DFT results

Calculations on Mg3SSeTe (space group Imm2, orthorhombic) with r2SCAN yield a calculated minimum vertical band gap of 2.690 eV.